1. hexagonal GeO2, Hf_{Ge}–P_{Ge} complex, charge 0, spin 1/2, about C1 symmetry, nucleus: Ge with 4 O at 1.73 to 1.75 Å, 3.2 Å from the atom with the most spin: HSE06 (remark: this charge is never the stable one; the isotropic part lacks core polarization) isotropic ⁷³Ge hyperfine constant -32.2 MHz, ⁷³Ge anisotropic hf coupling A_aniso (A∥ = A_iso + 2A_aniso) -1.13 MHz
2. diamond-cubic Ge [Fd-3m], Sb on Ge's site next to a vacancy of Ge, at the measured lattice, charge -2, spin 1/2, about Cs symmetry, nucleus: Ge with 4 Ge at 2.45 to 2.46 Å, 4.28 Å from the atom with the most spin, mean of 2 alike: PBEsol on HSE06 geometries (remark: probably depends on the cell's size; the isotropic part lacks core polarization) isotropic ⁷³Ge hyperfine constant -3.08 MHz, ⁷³Ge anisotropic hf coupling A_aniso (A∥ = A_iso + 2A_aniso) -1.04 MHz